DFT results

We ran HSE06 on the (N_O–Sr_La) defect complex in rhombohedral LaAlO3 in R-3c and found that its metastable transition level above valence band (+4/+3) is 0.34 eV, its metastable transition level below conduction band (+4/+3) is 5.12 eV, its metastable transition level above valence band (0/-1) is 1.49 eV and its metastable transition level below conduction band (0/-1) is 3.97 eV.